First-principles data

Pt2IrAg (Pmmm) was studied in MACE-MPA-0 (machine-learned potential), where its formation energy equals 0.1 eV per atom.
TiMoSe2Te2 (P-6m2) was studied in HSE06 (remark: doubtful: it includes the strain energy of another functional's geometry), where its formation energy equals -0.6 eV per atom.
Within HSE06, HfTaGe (Fmmm) is found to have a formation energy of -0.6 eV per atom.
In5Ga2Sb3As4 (R3m) was studied in GGA-PBEsol, where its formation energy equals -0.1 eV per atom.
TiCrRu6 (P4/mmm) was studied in PET-OMat-S (machine-learned potential), where its formation energy equals 0.0 eV per atom.
Within AM05, Heusler LiIrGa2 is found to have a formation energy of -0.5 eV per atom.
Within RPA@r2SCAN, Ta2AlC (R3m) is found to have a formation energy of -0.6 eV per atom.
Within GGA-PBEsol, FrAu2CuSe2 (C2/m) is found to have a formation energy of -0.4 eV per atom.